DFT results

Within ωB97M-V/SMD//B3LYP-D4, the first transition state in the aqueous cleavage of the Si-C bond of Si(OH)3-CH2Si(OH)3 (a cluster model of SiC or SiCO) by HF2⁻ (3 further explicit waters, etchant at 1 mol/L, associative path; at this point: Si-F forms) is found to have a Wiberg index of the scissile Si–C bond to the leaving group of 0.76, an IAO net charge q(Si) of the central atom of 1.82 e, an intrinsic atomic orbital (IAO) charge of the departing carbon of -1.19 e and a Wiberg index of the developing Si···F bond of 0.19.

A surface In atom (bonded to 5 O, and to F of the adsorbate; 1.2 Å below the adsorbate-free surface's top heavy atom; one of 4 alike) beside reacted ClF3 (split into ClF2 (on In and O) and F (on In)) on bare bixbyite In2O3(111) (coverage 0.56 per nm²) was studied in r²SCAN+rVV10 (remark: other products may be lower), where its shortest In–O bond length equals 2.13 angstrom, its maximum In–O bond length equals 2.26 angstrom and its d(In–F_ads) equals 2.10 angstrom.

polar orthorhombic (Pca21) Hf0.5Zr0.5O2 with Zn on 3.12% of the cation sites and compensating vacancies on 1.56% of the O sites ((001) film at -2% biaxial strain, one quasi-random Zr16Hf15ZnO63 cell, uniform polarization reversal through the tetragonal structure) was studied in r²SCAN+rVV10 (remark: not checked against measurements), where its activation barrier for ferroelectric switching equals 51.3 meV per formula unit, its reaction energy of polarization switching, E_final − E_initial, without dopant rearrangement equals 13.2 meV per formula unit and its ferroelectric polarization P_s along c, half of the total reversal 2P_s equals 55.7 μC/cm2.

The tantalum-hydrogen pair (Ta(Hf)–H(i)) in m-hafnium oxide (net spin 0 μB at charge +2 and 1 μB at charge +1, in a metastable form at charge +1) was studied in DD-r²SCAN + one-dimensional multiphonon theory with HSE06 coupling (remark: one charge is never the lowest (negative U); the pair isn't bound at some charges; from an extrapolated curve; near or past the s-wave limit, so it only shows fast capture; such values missed their lab check badly, and real capture can be far faster), where its σ_n (direct multiphonon, 300 K, q = +2) equals 9.3e-15 cm².

a bilayer of WSiGeN4 (N-Si-N-W-N-Ge-N from the bottom) on WSiGeN4 (N-Ge-N-W-N-Si-N from the bottom) midway between AbBcBbA BaAcAaB and AbBcBbA CbBaBbC stacking (sites lettered from the bottom, anions in capitals) was studied in LDA (remark: not checked against measurements), where its relative energy with respect to AbBcBbA BaAcAaB stacking equals 41.92 meV per unit cell and its interlayer gap Δz between the interfacial atomic planes equals 3.109 angstrom.

Within HSE06 ΔSCF on r²SCAN geometries, Nb on W's site next to a vacancy of W in 2H-WS2 (space group P63/mmc) (2H polytype, at the measured lattice, charge -1, atom: S with 1 W at 2.36 Å and 1 Nb at 2.40 Å, 2.4 Å from the defect) (remark: such values missed their lab check, which had only other elements) is found to have a S 2p core-level shift relative to the perfect crystal of -1.92 eV.

H interstitial close to the Si(001)/HfSiO4 interface (0.1 Å into the Si from interface 2, the lower (001) face of Si against HfSiO4, bonded to 1 O at charge +1, bonded to 1 Si at charge -1) was studied in HSE06 (remark: one site in one model), where its spin-only total magnetic moment of the supercell, charge state +1 equals 0.00 Bohr magnetons, its shortest interatomic distance from the H atom to a bonded neighbour, O, charge state +1 equals 0.985 angstrom and its IAO partial charge on H (charge state +1) equals 0.40 e.

An ordered monolayer of the carboxylic acid C12H22O2 (R-COOH → RCOO* + ½ H2, R = undec-10-enyl) on bare Ir(111) (4.49 molecules per nm², 2 per cell) was studied in rev-vdW-DF2 (remark: not checked against measurements), where its work function of the bare surface equals 5.78 eV.

ruthenium (Ru) (space group #225) (under a constant hydrostatic pressure of 4 GPa, in tension along [111], other stresses relaxed, stress and strain counted from the hydrostatic state) was studied in r2SCAN, where its transverse strain ε_⊥ orthogonal to [1-10] and the load under an applied tensile strain of 1% equals -0.2 % and its transverse strain ε_⊥ orthogonal to [1-10] and the load under an applied tensile strain of 2.5% equals -0.4 %.

the aqueous cleavage of the In-Sb bond of In(OH)2(H2O)-SbH2 (a cluster model of InSb) by HCl (3 further explicit waters, etchant at 1 mol/L, its parts already together, a path on which the metal first binds the new group) was studied in ωB97M-V/SMD//B3LYP-D4 (remark: this method missed its lab check; the vibrations don't confirm a saddle; includes the metal's uptake of water; the metal may hold too few waters), where its electronic energy change from the separated reactants to transition state 3 (In-Sb bond dissociation) equals -53.4 kJ mol⁻¹.

the β polymorph of Ga2O3 (C2/m) with 6.3×10²⁰ boron atoms per cm³ in place of 1.67% of its gallium atoms (periodic array of neutral dopants, site beside 4 O, at the undoped r2SCAN lattice, site symmetry m, no spin-orbit coupling) was studied in r2SCAN (remark: not checked against measurements; another form is close in energy, and other methods may prefer it), where its dopant scattering strength for electrons 0.92 eV from the band edge at scattering vector 0.56 Å⁻¹, as rms matrix element times cell volume equals 66 eV Å³.

An O atom (bonded to 2 Ga and 1 Zn at 1.83 to 1.99 Å) (the higher in coupling of 2 such) in non-crystalline Ga-Zn oxide of metal composition Ga:Zn = 2:1 (defect-free, quenched sample 4) was studied in r2SCAN (remark: such values missed their lab check; a learned potential made the glass), where its ¹⁷O quadrupole coupling C_Q (eQV_zz/h) equals 5.58 MHz and its electric field gradient asymmetry parameter equals 0.84.

Within PBEsol, the step along [1-10] on the (110) surface of molybdenum disilicide (MoSi2) (C11b structure, unreconstructed, one layer high, from the vicinal (3 3 -2) surface with terraces 11.7 Å wide, third lowest-energy edge termination in PBEsol at midway chemical potentials, whose least coordinated atom is Mo with 5 neighbours, with 1 fewer Si atom per period than the crystal and its terraces would have, for the Si atom with 9 neighbours within 3.13 Å) is found to have a z − z_bulk (z along the outward normal of the vicinal surface) of 0.12 angstrom and a mean bond strain with respect to the bulk crystal of 0.6 %.

SiH3N(CH3)2* → N(CH3)2* + SiH3* on the (111) face of NiSi, Ni/Si-terminated, with 2.6 PF3 nm⁻² preadsorbed (1.16 nm² cell) was studied in optB88-vdW//rev-vdW-DF2 (remark: the same calculation in rev-vdW-DF2 missed its lab check on clean surfaces' barriers; the saddle has no imaginary mode on a rigid slab; the layer rearranges into a higher form than its reference, and a lower one may exist), where its TS energy vs. gas-phase reactant equals -1.00 eV.

Within r²SCAN on r²SCAN+rVV10 geometries, an S atom (in F2S; bonded to 2 F, and to Ge of the surface) of reacted SF4 (split into F2S (on Ge) and 2 × F (on Ge)) on clean Ge(100)-p(2×2) surface with asymmetric dimers (coverage 0.78 per nm²) (remark: other products may be lower; less sure, as electrons probably drifted into a level that the hole pulls down) is found to have a final-state Bader charge of S, including the core-hole charge of 0.83 e and a ΔN_Bader of the adsorbate (core-hole state minus ground state, overestimates charge transfer) of 0.93.

the reaction Al(CH3)I* → AlI* + CH3* on Al/Cu-terminated η2-CuAl(001) (axes b < c < a) was studied in rev-vdW-DF2 (remark: this method missed its lab check), where its activation energy from the adsorbed reactant equals 0.65 eV.